ruthenium, (10-10)-oriented surface, slab thickness = 4.7 Å by RPBE => electronic DOS in a window of about ±0.2 eV centered on the Fermi energy 1.450 states/eV per atom
SnGeSeTe in R3m, (11-20)-oriented surface, slab thickness = 4.2 Å by DFT (PBE) => mean distance to the closest neighbouring atom 2.703 Å, film thickness measured between the outermost atomic centers 2.036 Å, shortest interatomic distance d_min 2.601 Å
Ni2CoSi6 in I4/mmm, (100)-oriented surface, slab thickness = 3.8 Å by DFT (PBE) => electron work function 4.53 eV
Rb3AuGe4 in Pmmn by MACE-MPA-0 (machine-learned potential) => formation enthalpy -0.26 eV per atom
lanthanum lutetium oxide in P3m1, (11-20)-oriented surface, slab thickness = 5.6 Å by DFT (PBE) => mean distance to the closest neighbouring atom 2.171 Å, film thickness measured between the outermost atomic centers 4.602 Å, shortest interatomic distance d_min 1.994 Å
HgCd3STe2Se in Cm, neutral Hg monovacancy, vs. pure elements, 32 atoms/cell by MACE-MPA-0 (machine-learned potential) => energy of formation 0.96 eV
NbTiHfN3 in I4mm, (110)-oriented surface, slab thickness = 4.4 Å by DFT (PBEsol) => electron work function 2.93 eV
PbRuFe2 in Fm-3m, (110)-oriented surface, slab thickness = 8.7 Å by DFT (PBEsol) => surface energy per unit area 0.88 J m-2